formula, space group, system, method, DOS near E_F (about ±0.4 eV) [states/eV per atom]
hexagonal HfRh6Ge3P, P-6m2, "Ga replacing Ge (Ga(Ge)), 1 out of 9", r²SCAN, 0.435